DFT results

orthorhombic CNTi2 (space group Pmmn, no. 59)
functional: PBEsol
D(E) averaged from about 0.2 eV below to about 0.2 eV above EF: 0.282 states/eV per atom